Simulation summary

| crystal | space group | case | theory | remark | result |
|---|---|---|---|---|---|
| SiH₂I₂ + CH₃OH → SiHI₂OCH₃ + H₂ (gas-phase protonolysis) | - | - | ωB97M-V//ωB97X-D3(BJ) | - | reaction enthalpy at 298 K -102.3 kJ/mol; Gibbs energy of reaction at 100 °C and 1 bar -86.1 kJ/mol; Gibbs energy of reaction at 200 °C and 1 bar -81.7 kJ/mol; Gibbs energy of reaction at 300 °C and 1 bar -77.6 kJ/mol; Gibbs energy of reaction at 400 °C and 1 bar -73.6 kJ/mol |
| a Si dangling bond (backed by two Si and one O) with added H near the interface of Al2O3 on Si(001) | - | 0.6 Å into the Si from interface 1, the upper (001) face of Si against Al2O3 | DFT-HSE06 | one site in one model | net spin moment (charge state 0) 0.00 μB |
| clean monoclinic HfO₂(1̄11) surface | - | top Hf atom (originally bonded to 6 O) carrying 1 CF3COO (the surface has 1 H on its O atoms), 1.31 nm² cell | r²SCAN+rVV10 | - | Bader charge of the Hf atom 2.77 e; total Bader charge of the ligands -0.78 e; outward displacement of the Hf atom 0.04 Å; length of the Hf atom's shortest bond to the surface 2.07 Å; number of the Hf atom's remaining bonds to the surface 6 |
| the gas-phase dissociative electron attachment e⁻ + RuCl → Ru + Cl⁻ | - | - | B2GP-PLYP-D3(BJ)//ωB97X-D3(BJ) | not checked against measurements; includes a large, rough spin-orbit shift; an atom's spin-orbit lowering may be too small | thermochemical threshold energy at 0 K 0.16 eV |
| reaction cyclo[C(CH3)(SiH)CHCHCHCH]* → (MeCp)* + SiH* on Sc/Si-terminated ScSi(010) (axes c < a < b) | - | - | rev-vdW-DF2 | - | C-Si distance in the transition state (breaking bond) 2.16 Å; magnitude of the transition state's imaginary frequency (rigid slab) 48 cm-1; net Bader charge on the adsorbate in the transition state -1.10 e; zero-point correction to the forward barrier -0.01 eV |
| (0001) face of beta-Si₃N₄ carrying 6.0 OH and 6.0 NH groups per square nanometer | - | etch step (*N)2(*NH)Si(OH) + H2O(g) → (*N)2Si(OH)2···*NH2 (H2O adding across the Si-N back bond (to *NH)), 1.50 nm² cell | transition-state theory on RPBE//r²SCAN+rVV10 | r2SCAN+rVV10 missed its lab check on barriers; the surface is metastable, as it has a lower form | log10 of the rate of crossing the barrier in s⁻¹ (from the gas at 1 Torr, per free site, 25 °C) -33.3; log10 of the rate of crossing the barrier in s⁻¹ (from the gas at 1 Torr, per free site, 250 °C) -18.2; log10 of the rate of crossing the barrier in s⁻¹ (from the gas at 1 Torr, per free site, 600 °C) -10.0; log10 of the rate constant of crossing the barrier in s⁻¹ (from the adsorbed state, 25 °C) -25.5 |
| GaSb | F-43m | Bi on Sb's site at the antiphase boundary on (110), charge 0, relative to its site in the bulk | PBEsol on rescaled r²SCAN geometries (VASP) | not checked against measurements | site energy (1.2 Å from the fault's middle, beside 3 Ga and 1 Sb) -0.061 eV; site energy (3.2 Å from the fault's middle, beside 4 Ga) -0.003 eV |
| Si | Fd3̄m | ordered alloy formed by replacing 1 out of every 16 Si atoms with Sb, neutral Si15Sb cell of symmetry F-43m, in tension along [111], other stresses relaxed | DFT-r2SCAN | - | volume change (at 15% tensile strain) 10.5 %; volume change (at 16.2% tensile strain) 11.6 %; volume change (at 17.5% tensile strain) 12.9 %; volume change (at 20% tensile strain) 15.3 % |
| the aqueous cleavage of the Ge-Ge bond of GeH2F-GeH3 (a cluster model of germanium) by HF2⁻ | - | 3 further explicit waters, etchant at 1 mol/L, associative path | LC-ωPBE-D3(BJ)/SMD//B3LYP-D4 | this method missed its lab check; ωB97M-V's barriers for Ge and SiGe are far above those from measured etch rates | Gibbs energy barrier at 25 °C (largest rise from the reactants or any minimum reached first) 151.2 kJ/mol; log10 of the Eyring rate per bond in s⁻¹ (25 °C, 1 mol/L of etchant) -13.7 |
| loss of one H atom from adsorbed CHCHC(C)O to the Ru(101̄5) surface, leaving CCHC(C)O* and H* | - | - | optB88-vdW//rev-vdW-DF2 | not checked against measurements | reaction energy (each species adsorbed separately) -0.31 eV |
| loss of one H atom from adsorbed CH₃C(N)NCHO to the Cu(111) surface, leaving CH₃C(N)NCO* and H* | - | - | harmonic transition-state theory on r²SCAN+rVV10//rev-vdW-DF2 | the same calculation in rev-vdW-DF2 missed its lab check on barriers | log10 of the forward rate constant in s⁻¹ (200 °C) 2.7; log10 of the forward rate constant in s⁻¹ (300 °C) 4.8; log10 of the forward rate constant in s⁻¹ (400 °C) 6.2; log10 of the backward rate constant in s⁻¹ (300 °C, per site at unit coverages) 7.4 |
| gas-phase reaction CH3C(CH3)NH → CH3CNH + CH3 | - | - | r²SCAN-D4//PBE0-D3(BJ) | - | reaction enthalpy at 298 K 339.0 kJ/mol |
| Cu at the Σ11 (113) symmetric tilt boundary about [11̄0] in fcc Ir | - | substituting for Ir, 1.17 solute atoms per nm² | r²SCAN + Landauer transport | this method missed its lab check on pure metals' clean boundaries; may not be converged | specific resistance added to the clean boundary's 0.063 fΩ m²; specific resistance 0.347 fΩ m²; mean electron reflection probability 41.4 %; Landauer conductance per area 1.193 ×10¹⁵ S/m² |
| a-Ga₂O₃ | - | O atom (bonded to 3 Ga; 3.11 Å from the defect) at an O vacancy (charge +2; the missing O was bonded to 3 Ga; nearest metals Ga at 2.1 Å, Ga at 2.4 Å, Ga at 3.0 Å, Ga at 3.2 Å and Ga at 3.5 Å) | DFT-r2SCAN | such values missed their lab check; a learned potential made the glass; the structure isn't a minimum in HSE06; includes a lasting rearrangement of the glass | quadrupole coupling C_Q of ¹⁷O 5.85 MHz; field-gradient asymmetry η 0.59 |
| α-cristobalite SiO2(101) with 4.9 single silanols per nm² | - | reaction O-SiMe2(NMe2)* + H2O2 → O-SiMe2(OOH)* + HNMe2 (co-reactant's ligand exchange; following O-H* + SiMe2(NMe2)2 → O-SiMe2(NMe2)* + HNMe2; the grafted Si is bonded to one O of the surface), 1.63 nm² cell | transition-state theory on r²SCAN+rVV10 | this method missed its lab check on barriers; a higher saddle may lie on the way; a lower path may exist | log10 of the rate constant of crossing the barrier in s⁻¹ (from the adsorbed state, 100 °C) 1.9; log10 of the rate constant of crossing the barrier in s⁻¹ (from the adsorbed state, 200 °C) 4.2; log10 of the rate constant of crossing the barrier in s⁻¹ (from the adsorbed state, 300 °C) 5.6; log10 of the rate constant of crossing the barrier in s⁻¹ (from the adsorbed state, 400 °C) 6.6 |
| diffusion of the interstitial Al along the Σ3 (112)[1-10] symmetric tilt grain boundary in rock-salt TiN | - | - | DFT-PBEsol | not checked against measurements | segregation energy from the same defect in bulk TiN (negative if bound) -7.49 eV |